Simulation summary

| Compound | Symmetry | Method | Theoretical minimum vertical gap between the valence and conduction bands [eV] | Density ρ [g/cm3] | Energy above the convex hull of competing phases [meV per atom] |
|---|---|---|---|---|---|
| Li$_3$BaMg$_2$Sb$_3$ | P$\bar{4}$m2, tetragonal | HSEsol | 0.91 | 4.30 | 52 |